At the DFT-HSE06 level, the silver zinc aluminum selenide AgZn2AlSe4 (space group I-42m) shows a calculated smallest valence-to-conduction band separation at the same k-point of 2.21 eV and a calculated Eg^SOC of 2.13 eV.

At the DFT-HSE06 level, the silver magnesium tin telluride Ag2MgSnTe4 (space group I-42m) shows a calculated smallest valence-to-conduction band separation at the same k-point of 0.84 eV.